K<sub>3</sub>Na<sub>2</sub>AuO<sub>2</sub>Te (space group P-4m2, #115), under biaxial strain of +2% in the (001) plane, other dimensions fixed by HLE17 => average electron effective mass 0.64 mₑ
Pt6InSb (space group P4/mmm) by hybrid DFT (HSE06) (remark: doubtful: it includes the strain energy of another functional's geometry) => ΔE<sub>f</sub> -0.46 eV atom⁻¹
Zr<sub>3</sub>PtNiAgAl<sub>3</sub> (space group P-62c, #190) by DFT (r2SCAN) => density of states N(E) averaged over approximately E<sub>F</sub> ± 0.4 eV 0.521 states/eV per atom, energy relative to the P-6 ordering 7.491 meV per atom
Al<sub>4</sub>NAs<sub>3</sub> (space group Pmm2, #25) by DFT (r2SCAN) => calculated density 3.789 g/cm^3, average nearest-neighbor distance 2.185 Å, lattice parameter along the a axis 3.777 Å, b lattice parameter 7.675 Å, c lattice constant 5.241 Å
G-phase MnAl<sub>12</sub>, +0.75% (001) biaxial strain by MACE-MPA-0 (machine-learned potential) => E(ε) − E(0) 0.703 meV per atom, average in-plane normal stress (+ tensile, − compressive) 0.949 GPa
Ca<sub>2</sub>AgCuS<sub>2</sub>F<sub>2</sub> (space group P-4m2, #115) by DFT (PBEsol) => median energy of optical excitations 5.419 eV
WTe<sub>2</sub> (tungsten(IV) telluride) (space group P-6m2, #187) by HSEsol => computed min. direct gap 1.431 eV
magnesium scandium aluminum telluride (MgScAlTe<sub>4</sub>) (space group I-4, #82), +1% [110] uniaxial strain, lateral dimensions fixed by DFT (PBEsol) (remark: doubtful) => m<sub>h</sub>* (harmonic average over directions) 0.961 mₑ
ordered W<sub>1.5</sub>Mo<sub>0.5</sub>CuCo<sub>5</sub> (space group P4/mmm, #123) by PET-OMat-S (machine-learned potential) => ΔE<sub>f</sub> 0.04 eV atom⁻¹
TiCu4 (space group I4/m), +1.5% biaxial strain in the (001) plane by PBEsol+DMFT => maximum dynamically screened moment of a d shell in the paramagnetic state 0.228 Bohr magnetons, largest equal-time local magnetic moment of any d shell 1.685 Bohr magnetons, effective mass enhancement 1.193
C<sub>6</sub>H<sub>3</sub>F<sub>3</sub> (space group C2/c, #15), under an applied pressure of 2 GPa by r2SCAN+D3(BJ)-ATM => computed min. direct gap 4.668 eV
chromium platinum fluoride (CrPtF<sub>6</sub>) (space group P-1, #2), magnetic moments reversed on every other (001) plane by HISS => computed electronic band gap 3.91 eV
ordered Sr<sub>0.5</sub>Ca<sub>0.5</sub>Sn<sub>0.5</sub>Ge<sub>0.5</sub>Se<sub>2</sub> (space group P1, #1) by PET-OMAD-S (machine-learned potential) => speed of sound (shear waves, polycrystal) 2.197 km/s, Θ<sub>D</sub> (elastic) 242.5 K
BaHTeI (space group P6<sub>3</sub>mc, #186) by DFT (LDA) (remark: doubtful: it relaxed to a cell whose proportions differ from the given one's by over 8%) => softest optical mode frequency at q = 0 (negative if unstable) 35.00 cm-1
Hf5Pd (space group Cmmm), -0.5% uniaxial strain along [100] by vdW-DF2 => density of states N(E) averaged over approximately E<sub>F</sub> ± 0.2 eV 1.356 states/eV per atom, E(ε) − E(0) 0.142 meV per atom, σ<sub>uniaxial</sub> (tensile > 0) -0.514 GPa
NaAlSiSe4 (space group I-4), on the lattice of NaAlSiS4 by DSH => computed min. direct gap 4.642 eV